Task: estimate the DFT (PBE) result for tetragonal aluminum tantalate in #109.
Answer: magnetization M 0.00 μ_B/atom

Q: What does DFT (r2SCAN) give for rhombohedral RuCrCa₂O₆ in #148?
A: The magnetization M is 0.00 μ_B/atom.

Q: What does DFT (PBE) give for orthorhombic ReLi₂N₃ in #36?
A: The magnetization M is 0.00 μ_B/atom.

Task: estimate the DFT (r2SCAN) result for trigonal PdBrF in #156.
Answer: magnetization M 0.00 μ_B/atom

Task: estimate the DFT (r2SCAN) result for TaNiPt2 in I4/mmm.
Answer: magnetization M 0.00 μ_B/atom

Q: What does DFT (PBE) give for cubic Co₂MnV in #225?
A: The magnetization M is 1.44 μ_B/atom.

Q: What does DFT (r2SCAN) give for hexagonal Ni₂ScGe in #194?
A: The magnetization M is 0.00 μ_B/atom.

Task: estimate the DFT (r2SCAN) result for monoclinic NaGe₂N₃ in #8.
Answer: magnetization M 0.00 μ_B/atom

Q: What does DFT (r2SCAN) give for RhSi in P21/c?
A: The magnetization M is 0.00 μ_B/atom.

Task: estimate the DFT (r2SCAN) result for trigonal Pd₃Mn₂As in #164.
Answer: magnetization M 0.00 μ_B/atom

Task: estimate the DFT (r2SCAN) result for Lu2HgF6 in Fm-3m.
Answer: magnetization M 0.00 μ_B/atom

Task: estimate the DFT (r2SCAN) result for rhombohedral CeSrN₂ in #160 (remark: the magnetic order is undecided).
Answer: magnetization M 0.02 μ_B/atom